Computed values

* Re<sub>4</sub>Co<sub>3</sub>Ru in P-6m2, #187: r2SCAN formation energy per atom 0.11 eV per atom
* MoGaAl4 in P6322: r2SCAN computed electronic band gap 0.00 eV
* Ti<sub>4</sub>FeSb<sub>2</sub> in I4/mcm, #140: r2SCAN bulk modulus 93 GPa
* FeRuP<sub>8</sub> in P-1, #2: r2SCAN formation energy per atom -0.40 eV per atom
* NF3 in P-3, (10-11) surface: r2SCAN+rVV10 valence band maximum below the vacuum level 8.76 eV
* delafossite AgScO<sub>2</sub>: DD-r2SCANH with spin-orbit coupling smallest vertical gap relative to the band gap E<sub>g</sub>, both from DD-r2SCANH 0.67 eV
* GeTe<sub>2</sub>Se<sub>2</sub>S<sub>6</sub>O<sub>18</sub>F<sub>6</sub> in P-1, #2: HSE06+D3 computed smallest direct gap 2.09 eV, crystallographic density D<sub>x</sub> 3.11 g/cm³, signed distance to the hull of all other phases (positive above) 27 meV per atom
* SrZnOTe in P6<sub>3</sub>mc, #186: r2SCAN formation energy per atom -1.81 eV per atom
* Pt<sub>2</sub>Te<sub>3</sub> in R-3m, #166: the Boltzmann equation for a metal (on r2SCAN's electron-phonon coupling, with PBEsol's spin-orbit correction) electron mean free path λ at room temperature (r2SCAN, with any SOC correction) 10.2 nm, phonon-limited electrical resistivity at room temperature (r2SCAN, including any spin-orbit correction) 32.96 μΩ·cm, 300 K resistivity of 8-nm-wide square nanowires from r2SCAN, corrected for spin-orbit interaction where applicable 48.4 μΩ·cm, electron Drude lifetime τ<sub>D</sub> at room temperature from r2SCAN, with spin–orbit correction if any 17.6 fs, resistivity anisotropy ρ<sub>max</sub>/ρ<sub>min</sub> 4.23, smallest principal value of the phonon-limited resistivity tensor at room temperature 24.57 μΩ·cm
* Cr<sub>9</sub>C<sub>7</sub>N<sub>2</sub> in P-6m2, #187: r2SCAN ħω_p (minimum over directions) 3.19 eV, highest Drude plasma frequency along any direction 3.31 eV, plasma frequency along the a axis 3.31 eV, ħω_p,b 3.31 eV, ω<sub>p</sub>,c 3.19 eV, rms Fermi velocity 3.60 10⁵ m/s
* MgAlBiTe in R3m: HSE06 computed electronic band gap 0.97 eV
* Be<sub>2</sub>Ga<sub>3</sub>BO<sub>8</sub> in R3, #146: r2SCAN net magnetic moment μ 0.00 μB/atom
* RbKNaAlH<sub>2</sub>F<sub>4</sub> in P4<sub>2</sub>/mmc, #131: r2SCAN shear modulus of elasticity 28 GPa, Young's modulus E 69 GPa
* Li2MgNiO4 in P2/c: r2SCAN bulk modulus 130 GPa
* ZrNbRu<sub>4</sub>InSn in P4/mmm, #123: r2SCAN+rVV10 bulk modulus 224 GPa
* Bi2MnO4 in P21/c: r2SCAN+U, from the elastic constants polycrystalline longitudinal sound velocity 2.81 km/s, shear-wave speed in the polycrystal 1.55 km/s, θ<sub>D</sub> from the elastic constants C<sub>ij</sub> 195 K
* InSiTe<sub>3</sub> in R-3, #148: HSE06+D3 formation energy per atom -0.28 eV per atom
* GaGeSe in P6<sub>3</sub>mc, #186: r2SCAN+D4 bulk modulus 36 GPa
* K3Na3Bi2 in P4/nmm: r2SCAN+rVV10 proportion of the positive part of the thermal expansion coefficient α at room temperature cancelled by phonons with Grüneisen parameter γ < 0, from the r2SCAN functional 0.00 %, (∂T/∂P)_S at room temperature (r2SCAN+vdW) 26.3 K/GPa
* ScIn<sub>2</sub>S<sub>4</sub> in P-3m1, #164: r2SCAN+rVV10 formation energy per atom -1.21 eV per atom
* W<sub>2</sub>RuB<sub>6</sub> in Cmcm, #63: r2SCAN formation energy per atom -0.35 eV per atom
* AlGe<sub>2</sub>As in I-42d, #122: HSE06 formation energy per atom -0.02 eV per atom
* LiGeTe2 in P-1, (100) surface: r2SCAN surface energy σ 0.14 J/m2
* alpha-SnSe in Pnma: HSE06 with spin-orbit coupling where it matters, at 300 K density of states effective mass for electrons m<sub>de</sub> with the HSE06 hybrid functional 0.39 m0